First-principles data

1. Sr2Ni3 [Immm]: BLYP (remark: without LO-TO splitting) highest optical phonon frequency at Γ 245 cm⁻¹
2. CrPS3Te, point defect Zn_Cr in a sheet, 1/6 substitution: MGGAC electron affinity 6.11 eV
3. MgLu3Rh3Zn2 [Amm2]: BEEF-vdW (remark: doubtful: it includes the strain energy of another functional's geometry) formation energy from the elements -0.68 eV atom⁻¹
4. Ta2WVS8 [P-6m2], point defect Br_S (site 4 of 4), 1/24 substitution: r2SCAN+rVV10 (remark: doubtful) net magnetic moment of the simulation cell (spin only) 4.843 μ_B
5. SrAl2H2, (11-20) film, about 14 Å thick, with O for the outermost H: r²SCAN density of electronic states g(E) within roughly 0.2 eV on either side of the Fermi level 0.084 states/eV per atom
6. LaZrTe3 [C2/m], (001) surface, 9.4 Å film: HSE12s (remark: doubtful: it includes the strain energy of another functional's geometry) γ_surf 0.25 J m-2
7. TiTaWAl (110) surface [P4mm], slab thickness = 11.5 Å: r2SCAN+SOC WF 4.83 eV
8. La2IrIn8 [Cmmm]: HSE06 density of electronic states g(E) within roughly 0.4 eV on either side of the Fermi level 0.334 states/eV per atom
9. NiAgAl2 [Fm-3m]: r2SCAN+rVV10 density of electronic states g(E) within roughly 0.4 eV on either side of the Fermi level 0.254 states/eV per atom, mixing enthalpy with respect to Pm-3m NiAl and Pm-3m AgAl 40.55 meV per atom
10. As3PSe6 [Cm]: PET-OMat-S+D3(BJ) (machine-learned potential) maximum zone-centre vibrational frequency of the computational cell 354.6 cm⁻¹
11. ZnSiAsP [I212121]: GW (G0W0 from HSE06) computed electronic band gap 2.00 eV
12. Ag3TeS3F [R3m]: r²SCAN computed electronic band gap 1.43 eV
13. IrAu8 [I4/mmm], point defect Cu_Au (next to 11 Au and 1 Ir), with 4.17% copper: r²SCAN density of electronic states g(E) within roughly 0.4 eV on either side of the Fermi level 0.522 states/eV per atom
14. Zr3Ti2N5 [Immm], (010) surface, 6.7 Å film: r²SCAN (remark: doubtful) density of electronic states g(E) within roughly 0.2 eV on either side of the Fermi level 0.435 states/eV per atom
15. MgFeCr4O8 [Imm2], neutral Fe-on-Cr antisite (site 2 of 2), 28-atom cell: HSEsol net magnetic moment of the simulation cell (spin only) 6 μ_B, largest atomic spin magnetic moment 4.122 μ_B
16. Rh5Cu (010) surface [C2/m], slab thickness = 3.8 Å: HISS computed electronic band gap 0.00 eV
17. MgAu7Al2 (110) surface [I4/mmm], slab thickness = 8.5 Å: PBEsol WF 4.66 eV
18. Zn3SbI3 [Pm]: r2SCAN+SOC computed widest gap in the density of states around EF 1.414 eV, computed highest occupied to lowest unoccupied eigenvalue gap 1.414 eV
19. NiCu2 [P-3m1], (0001) surface, 12.2 Å film: r2SCAN+rVV10 (remark: doubtful) WF 5.04 eV
20. Sc2HfIn [P4/mmm], Lu substituting for Sc, 1 in 16: PBEsol length of lattice vector a 3.246 Å, c-axis length 8.398 Å, average bond length at the dopant site (12 nearest neighbors) 3.178 Å, change in average atomic volume 0.611 %
21. perovskite SrIrO3 [Pnma], (100) surface, 8.4 Å film: HSE06 (remark: doubtful: it includes the strain energy of another functional's geometry) γ_surf 1.27 J m-2
22. MgMn2SnO6 [R3]: TASK largest atomic spin magnetic moment 4.366 μ_B
23. K5AuO2Te [P4/mmm], neutral Te-on-Au antisite defect, 36-site supercell: r2SCANh computed widest gap in the density of states around EF 2.041 eV, computed highest occupied to lowest unoccupied eigenvalue gap 0.000 eV, net magnetic moment of the simulation cell (spin only) 1 μ_B, largest atomic spin magnetic moment 0.249 μ_B
24. In4PAs3 [Pmn21]: PET-MAD-S 1.6 (machine-learned potential) θD from the mean sound velocity 239.5 K